Computed values

With r²SCAN, we obtain for monoclinic NbRh (P2/m) (under an applied pressure of 12 GPa) a maximum first-shell Rh–neighbour separation r_max of 2.857 Å and a relative change in volume ΔV/V0 of -4.625 %.
Calculations on Ba2CuZn (R3m) with WC yield a density of electronic states g(E) within roughly 0.2 eV on either side of the Fermi level of 0.831 states/eV per atom and a Fermi velocity averaged over the Fermi surface of 3.965 10⁵ m/s.
With BEEF-vdW, we obtain for tetragonal CaIr2SiP (I4mm) a density of electronic states g(E) within roughly 0.2 eV on either side of the Fermi level of 0.336 states/eV per atom.
Calculations on orthorhombic BaHgSe2 (Amm2) (ε_[100] = -1%, uniaxial) with r2SCAN+D3(BJ)+SOC yield an elastic strain energy of 0.510 meV atom⁻¹ and a uniaxial tensile stress (negative in compression) of -0.525 GPa.
Calculations on low-pressure Mg3BN3 (biaxial ε∥ = +0.8%, (10-10) plane) with r²SCAN yield an elastic strain energy of 0.961 meV atom⁻¹ and a mean biaxial stress (tension positive) of 1.546 GPa.
With HSE06, we obtain for hexagonal Hf2S (P6_3/mmc) (biaxial ε∥ = -2.4%, (10-10) plane) a softest optical mode frequency at q = 0 (negative if unstable) of 85.03 cm-1.
Calculations on rhombohedral CsBa2O6At (R-3) with BEEF-vdW yield a V/N of 20.7 Å3/atom.
With HSE06, we obtain for B4P3Sb (Amm2) (-0.75% uniaxial strain along [001]) a calculated lowest direct band-gap energy E_dir of 1.189 eV.
With HSEsol, we obtain for RbLiCu2Br4 (I222) a calculated lowest direct band-gap energy E_dir of 4.383 eV, a directionally averaged hole effective mass (harmonic mean) of 1.054 m0, a G_Hill of 5.07 GPa, a modulus of elasticity (Hill average) of 13.22 GPa, a Poisson's ratio νH in the Hill approximation of 0.304 and a polycrystalline longitudinal sound velocity of 2.150 km s⁻¹.
With r2SCAN+rVV10, we obtain for monoclinic ZrW2S5Se (Cm) (+2.25% (001) biaxial strain, out-of-plane dimension fixed) (remark: without LO-TO splitting) a highest-frequency Γ mode without LO–TO splitting of 420 cm-1.
Calculations on orthorhombic AlNbO4 (Cmmm) (biaxial ε∥ = +2%, (100) plane) with r²SCAN yield an elastic strain energy of 14.60 meV atom⁻¹ and a mean biaxial stress (tension positive) of 11.29 GPa.
Calculations on orthorhombic ordered PbSbO2Br0.5Cl0.5 (Amm2) (ε_[001] = -0.8%, uniaxial) with GGA-PBEsol (remark: without LO-TO splitting) yield a highest-frequency Γ mode without LO–TO splitting of 548 cm-1.
With GGA-PBEsol, we obtain for rhombohedral Ac2SH4 (R-3m) an average electron effective mass of 0.58 m0.
Calculations on trigonal CsZnInBr6 (P312) with r²SCAN yield a highest Γ-point phonon frequency of the simulation cell of 196.3 cm-1.
Calculations on cubic Pd7Cd (Fm-3m) (ε_[110] = -2.4%, uniaxial) with GGA-PBEsol yield a density of electronic states g(E) within roughly 0.2 eV on either side of the Fermi level of 1.421 states/eV per atom, an elastic strain energy of 4.868 meV atom⁻¹ and a uniaxial tensile stress (negative in compression) of -4.691 GPa.
With HSE06, we obtain for orthorhombic TiSi3O8 (Pmmm) a calculated lowest direct band-gap energy E_dir of 2.709 eV.
Calculations on tetragonal ordered Mg0.25Cd0.5Hg0.25Se (I-42m) (biaxial ε∥ = +1.2%, (001) plane) with PET-MAD-S 1.6 (machine-learned potential) yield a V/N of 28.6 Å3/atom.
Calculations on tetragonal ScLa2Ga3 (P4/mmm) with r²SCAN (remark: without LO-TO splitting) yield a highest-frequency Γ mode without LO–TO splitting of 191 cm-1.
Calculations on PtPdNi2 (Cmmm) with PET-OMat-S (machine-learned potential) yield a V/N of 13.2 Å3/atom.
Calculations on monoclinic CoC2N2S2 (C2/m) (under an applied pressure of 2 GPa) with r2SCAN+rVV10+SOC yield a magnetization M of 0.43 μB per atom.
Calculations on tetragonal Mn2FeAl3 (P4/mmm) with MACE-MPA-0 (machine-learned potential) (remark: without LO-TO splitting) yield a highest-frequency Γ mode without LO–TO splitting of 322 cm-1.
With GGA-PBEsol, we obtain for orthorhombic GeSi5 (Imm2) (ε_[010] = -1.5%, uniaxial) an elastic strain energy of 2.276 meV atom⁻¹ and a uniaxial tensile stress (negative in compression) of -2.381 GPa.
With GGA-PBEsol, we obtain for tetragonal ScSi2TaO8 (I-4) a C13 of 143.4 GPa, a C33 of 332.3 GPa, a C44 of 86.80 GPa, a Poisson's ratio νH in the Hill approximation of 0.304, a polycrystalline longitudinal sound velocity of 7.984 km s⁻¹ and a speed of sound (shear waves, polycrystal) of 4.235 km s⁻¹.
With GGA-PBEsol, we obtain for orthorhombic Ta3Ir5 (Amm2) (under an applied pressure of 3 GPa) a density of electronic states g(E) within roughly 0.2 eV on either side of the Fermi level of 0.552 states/eV per atom.
Calculations on tetragonal AgCu2SbTe4 (I-42m) (at the lattice parameters of AgCu2AsTe4) with HSE06 (remark: doubtful) yield a calculated bandgap energy of 0.29 eV.
With HSE06, we obtain for rhombohedral In3P2 (R-3m) a softest optical mode frequency at q = 0 (negative if unstable) of 59.89 cm-1.
With GGA-PBEsol, we obtain for orthorhombic ordered Cs0.5Rb0.5LiHgTe2 (Cmm2) a heat of formation of -0.72 eV atom⁻¹.
Calculations on hexagonal HfAgZn (P-6m2) with LDA yield a V/N of 16.4 Å3/atom.
Calculations on orthorhombic In2Ga3P3Se3 (Pmm2) with LDA yield a heat of formation of -0.42 eV atom⁻¹.
With HSE06, we obtain for orthorhombic Al3InAsBi3 (Pmm2) a calculated bandgap energy of 0.16 eV.
Calculations on tetragonal ordered In0.5Ga0.5Sb (P-4m2) with SOGGA yield a softest optical mode frequency at q = 0 (negative if unstable) of 32.27 cm-1.
Calculations on orthorhombic ordered Sn0.25Si0.75Pb (Amm2) with MACE-MPA-0 (machine-learned potential) yield a V/N of 32.1 Å3/atom.